Q: What does harmonic transition-state theory on rev-vdW-DF2 give for the reaction chd* → cyclo[CH2CHCHCHCHCH]* + H* on Ir(111) precovered with 5.8 CO per nm² (1.03 nm² cell, chd: 1,3-cyclohexadiene) (remark: this method missed its lab check on clean surfaces' barriers; the layer rearranges into a higher form than its reference, and a lower one may exist; may be too fast, as any rise to the separated fragments isn't counted)?
A: The log10 of the forward rate constant in s⁻¹ at 200 °C is 7.6, the log10 of the forward rate constant in s⁻¹ at 300 °C is 8.5 and the log10 of the forward rate constant in s⁻¹ at 400 °C is 9.2.

Q: What does harmonic transition-state theory on r2SCAN+rVV10//rev-vdW-DF2 give for the reaction TiCp2(NH)* → TiCp2* + NH* on N/Ti-terminated TiN(100) (remark: the same calculation in rev-vdW-DF2 missed its lab check on barriers)?
A: The log10 of the forward rate constant in s⁻¹ at 200 °C is -12.6, the log10 of the forward rate constant in s⁻¹ at 300 °C is -8.0, the log10 of the forward rate constant in s⁻¹ at 400 °C is -4.7 and the log10 of the site-normalized backward rate constant in s⁻¹ at unit coverages, 300 °C is 10.2.

Q: What does harmonic transition-state theory on r2SCAN+rVV10//rev-vdW-DF2 give for the reaction (CH3)2NNH2* → CH3N(CH2)NH2* + H* on Mo(110) precovered with 10.7 NH per nm² (1.12 nm² cell) (remark: the same calculation in rev-vdW-DF2 missed its lab check on clean surfaces' barriers; may be too fast, as any rise to the separated fragments isn't counted)?
A: The log10 of the forward rate constant in s⁻¹ at 200 °C is 2.5, the log10 of the forward rate constant in s⁻¹ at 300 °C is 3.9, the log10 of the forward rate constant in s⁻¹ at 400 °C is 4.9 and the common logarithm of the reaction probability per surface collision from the gas phase at 300 °C, layer blocking not included is -6.6.

Q: What does harmonic transition-state theory on r2SCAN+rVV10//rev-vdW-DF2 give for the reaction ZrCl4* → ZrCl3* + Cl* on Al-terminated D023-ZrAl3(110) (remark: the same calculation in rev-vdW-DF2 missed its lab check on barriers)?
A: The log10 of the forward rate constant in s⁻¹ at 200 °C is 1.5, the log10 of the forward rate constant in s⁻¹ at 300 °C is 3.6, the log10 of the forward rate constant in s⁻¹ at 400 °C is 5.1, the log10 of the site-normalized backward rate constant in s⁻¹ at unit coverages, 300 °C is 7.7 and the base-10 logarithm of the reactive sticking coefficient at 300 °C is 0.0.

Q: What does harmonic transition-state theory on r2SCAN+rVV10//rev-vdW-DF2 give for the reaction Ni(CH2CHCH2)(Cp)* → Ni(cyclo[CCHCHCHCH])(CH2CHCH2)* + H* on Ni-terminated δ-Ni2Si(100) (axes b < a < c) precovered with 3.8 Cl per nm² (1.05 nm² cell) (remark: the same calculation in rev-vdW-DF2 missed its lab check on clean surfaces' barriers; the layer rearranges into a higher form than its reference, and a lower one may exist; may be too fast, as any rise to the separated fragments isn't counted)?
A: The log10 of the forward rate constant in s⁻¹ at 200 °C is 0.8, the log10 of the forward rate constant in s⁻¹ at 300 °C is 3.0, the log10 of the forward rate constant in s⁻¹ at 400 °C is 4.6 and the common logarithm of the reaction probability per surface collision from the gas phase at 300 °C, layer blocking not included is 0.0.

Q: What does harmonic transition-state theory on r2SCAN+rVV10//rev-vdW-DF2 give for the reaction Rh(CH2CHCHCH2)(Cp)* + H* → Rh(CH2CHCHCH2)* + CpH* on Rh(100) (remark: the same calculation in rev-vdW-DF2 missed its lab check on barriers; an adsorbate's ring lies on the surface, and has nearly left its metal; the saddle is only one stage's, and another may be higher; DFT didn't follow the whole path)?
A: The log10(k$_f$/s⁻¹) at 200 °C, per site at unit coverages is 0.5, the log10(k$_f$/s⁻¹) at 300 °C, per site at unit coverages is 2.6 and the log10(k$_f$/s⁻¹) at 400 °C, per site at unit coverages is 4.2.

Q: What does harmonic transition-state theory on rev-vdW-DF2 give for the reaction Ni(dmap)2* → Ni(CH3N(CH3)CH2C(CH3)O)(dmap)* + H* on Al/Ni-terminated NiAl(110) precovered with 4.9 Al(CH3) per nm² (1.64 nm² cell, dmap: 1-dimethylamino-2-propoxide) (remark: this method missed its lab check on clean surfaces' barriers; the layer rearranges into a higher form than its reference, and a lower one may exist; an adsorbed state may be short-lived; the barrier may be too high, as the path starts above the reactants' lowest state)?
A: The log10 of the forward rate constant in s⁻¹ at 200 °C is 2.9, the log10 of the forward rate constant in s⁻¹ at 300 °C is 4.9 and the log10 of the forward rate constant in s⁻¹ at 400 °C is 6.2.

Q: What does harmonic transition-state theory on optB88-vdW//rev-vdW-DF2 give for the reaction CCHC(O)O* → CCHCO* + O* on Pt(111) (remark: the same calculation in rev-vdW-DF2 missed its lab check on barriers)?
A: The log10 of the forward rate constant in s⁻¹ at 200 °C is -1.0, the log10 of the forward rate constant in s⁻¹ at 300 °C is 1.5, the log10 of the forward rate constant in s⁻¹ at 400 °C is 3.2 and the log10 of the site-normalized backward rate constant in s⁻¹ at unit coverages, 300 °C is 4.2.

Task: estimate the harmonic transition-state theory on optB88-vdW//rev-vdW-DF2 result for the reaction Ti(N(CH3)2)3(Cp)* + H* → Ti(N(CH3)2)3* + CpH* on Si-terminated C49-TiSi2(021) (axes a < c < b) (remark: the same calculation in rev-vdW-DF2 missed its lab check on barriers; the path may rise further; only an estimate, as no saddle converged).
Answer: log10(k$_f$/s⁻¹) at 200 °C, per site at unit coverages -3.6, log10(k$_f$/s⁻¹) at 300 °C, per site at unit coverages -0.4, log10(k$_f$/s⁻¹) at 400 °C, per site at unit coverages 1.8 and log10 of the site-normalized backward rate constant in s⁻¹ at unit coverages, 300 °C -3.5

Q: What does harmonic transition-state theory on rev-vdW-DF2 give for CH$_3$* → CH$_2$* + H* over Ni/Si-terminated NiSi(111) already carrying 5.2 CH$_3$/nm² (1.16 nm² cell) (remark: this method missed its lab check on clean surfaces' barriers)?
A: The log10 of the forward rate constant in s⁻¹ at 200 °C is 5.5, the log10 of the forward rate constant in s⁻¹ at 300 °C is 6.8 and the log10 of the forward rate constant in s⁻¹ at 400 °C is 7.7.

Q: What does harmonic transition-state theory on rev-vdW-DF2 give for SiI$_3$(ads) → SiI$_2$(ads) + I(ads) on HfSi(210) (Si termination, b < c < a setting) (remark: this method missed its lab check on barriers; an adsorbate has partly split; further bonds break past the saddle)?
A: The log10 of the forward rate constant in s⁻¹ at 200 °C is 12.1, the log10 of the forward rate constant in s⁻¹ at 300 °C is 12.1 and the log10 of the forward rate constant in s⁻¹ at 400 °C is 12.1.

Q: What does harmonic transition-state theory on optB88-vdW//rev-vdW-DF2 give for the reaction Rh(acac)2* + H* → Rh(acac)* + Hacac* on Al/Rh-terminated RhAl(110) (Hacac: acetylacetone (enol), acac: acetylacetonate) (remark: the same calculation in rev-vdW-DF2 missed its lab check on barriers; the saddle is only one stage's, and another may be higher; a lower path, on which other bonds change too, may exist; the barrier may be far too high, as the path may not begin at the reactant's lowest pose; DFT didn't follow the whole path)?
A: The log10(k$_f$/s⁻¹) at 200 °C, per site at unit coverages is -4.2, the log10(k$_f$/s⁻¹) at 300 °C, per site at unit coverages is -1.0, the log10(k$_f$/s⁻¹) at 400 °C, per site at unit coverages is 1.2 and the log10 of the site-normalized backward rate constant in s⁻¹ at unit coverages, 300 °C is 0.3.

Task: estimate the harmonic transition-state theory on rev-vdW-DF2 result for the reaction Pt(CH3)3(Cp)* → Pt(cyclo[CCHCHCHCH])(CH3)3* + H* on Si-terminated PtSi(011) (axes b < a < c) precovered with 2.5 H per nm² (1.58 nm² cell) (remark: this method missed its lab check on clean surfaces' barriers; may be too fast, as any rise to the separated fragments isn't counted).
Answer: log10 of the forward rate constant in s⁻¹ at 200 °C 7.4, log10 of the forward rate constant in s⁻¹ at 300 °C 8.2 and log10 of the forward rate constant in s⁻¹ at 400 °C 8.8

Q: What does harmonic transition-state theory on RPBE//rev-vdW-DF2 give for the reaction Ru(dmbd)(CO)3* → Ru(CO)3* + dmbd* on Ru(10-15) precovered with 11.8 H per nm² (1.69 nm² cell, dmbd: 2,3-dimethylbutadiene) (remark: an adsorbed state may be short-lived; it may split as it lands; DFT didn't follow the whole path; may be too fast, as any rise to the separated fragments isn't counted; the reactant is unbound in this method, so this means little)?
A: The log10 of the forward rate constant in s⁻¹ at 200 °C is 3.0, the log10 of the forward rate constant in s⁻¹ at 300 °C is 4.5 and the log10 of the forward rate constant in s⁻¹ at 400 °C is 5.5.

Q: What does harmonic transition-state theory on RPBE//rev-vdW-DF2 give for the elementary step AlH(CH$_3$)$_2$* → AlH(CH$_3$)* + CH$_3$* over the Al termination of RuAl(100) in the presence of preadsorbed fluorine (13.0 atoms/nm²) (1.07 nm² cell) (remark: the surface itself rearranges; the barrier may be too high, as the path starts above the reactants' lowest state; the saddle has no imaginary mode on a rigid slab; the layer rearranges into a higher form than its reference, and a lower one may exist; the saddle is mainly another motion than the bond's breaking)?
A: The log10 of the forward rate constant in s⁻¹ at 200 °C is -6.9, the log10 of the forward rate constant in s⁻¹ at 300 °C is -3.9 and the log10 of the forward rate constant in s⁻¹ at 400 °C is -1.7.

Q: What does harmonic transition-state theory on r2SCAN+rVV10//rev-vdW-DF2 give for the surface reaction CH$_3$CH$_2$CH$_2$* → CH$_3$CHCH$_2$* + H* over η2-CuAl(001) (Al/Cu termination, b < c < a setting) (remark: the same calculation in rev-vdW-DF2 missed its lab check on barriers)?
A: The log10 of the forward rate constant in s⁻¹ at 200 °C is 1.4, the log10 of the forward rate constant in s⁻¹ at 300 °C is 3.4, the log10 of the forward rate constant in s⁻¹ at 400 °C is 4.9 and the log10 of the site-normalized backward rate constant in s⁻¹ at unit coverages, 300 °C is 5.8.